Al5 Ba4 I1 Te11 (I$\bar{4}$, tetragonal) / HSEsol / computed direct gap E$_{g}$^dir 2.68 eV / computed band gap with SOC 2.27 eV / density 5.01 g/cm^3 / energy relative to the most stable decomposition products 58 meV/atom
Al1 Br7 Mg1 Tl1 (P$\bar{3}$, trigonal) / r2SCAN+rVV10 / computed direct gap E$_{g}$^dir 1.80 eV
In4 O7 Rb2 (P$\bar{3}$1m, trigonal) / HSE06 / computed direct gap E$_{g}$^dir 3.06 eV
Mn1 O6 Sr1 Tc2 (Pc, monoclinic) / r2SCAN+U / computed direct gap E$_{g}$^dir 1.36 eV
Br1 F3 Pb2 (P$\bar{3}$m1, trigonal) / PBE / computed direct gap E$_{g}$^dir 3.92 eV
BaBe2N2 (P4/mbm) / HSE06 / computed direct gap E$_{g}$^dir 1.47 eV
Au12 S5 Se2 (P2, monoclinic) / HSE06 / computed direct gap E$_{g}$^dir 2.35 eV
Cs3 O4 Ta1 (I$\bar{4}$2m, tetragonal) / HSE06 / computed direct gap E$_{g}$^dir 4.89 eV